DFT results

- Fe6Ga in R-3m, rhombohedral: DFT-PBEsol C13 67.67 GPa, C33 380.3 GPa, C44 67.93 GPa, maximum spin magnetic moment on a single atom 2.283 μB, ν_VRH 0.283, aggregate compressional wave velocity V_P 5.654 km/s
- Ge4Ni4Pt3 in P3m1, trigonal: DFT-PBEsol electronic density of states near the Fermi level (within about 0.4 eV) 0.488 states/eV per atom
- V7Mo in R-3m, Fe substituting for Mo, 1 in 4: DFT-PBEsol electronic density of states near the Fermi level (within about 0.4 eV) 1.378 states/eV per atom
- InAl3P2As2 in Cm: rSCAN (remark: doubtful: it includes the strain energy of another functional's geometry) ΔH_f -0.61 eV per atom
- Ag2GeHgS2Te2 in Fmm2, orthorhombic, (1 1 0) slab, slab thickness = 15.0 Å: hybrid DFT (HSE06) CBM depth below vacuum 4.17 eV
- AgPd2Sc2 in P4/mbm, tetragonal: DFT (LDA) electronic density of states near the Fermi level (within about 0.4 eV) 0.713 states/eV per atom
- Au2CuSc3 in P4/mmm, tetragonal, (1 1 0) slab, slab thickness = 4.7 Å: SevenNet-0 (machine-learned potential) surface energy 0.94 J m⁻²
- MgSe4SiTl2 in I-42m, tetragonal, phosphorus substituting for selenium, sublattice concentration 1/16: hybrid DFT (HSE06) (remark: doubtful: it includes the strain energy of another functional's geometry) ΔE_sub 2.54 eV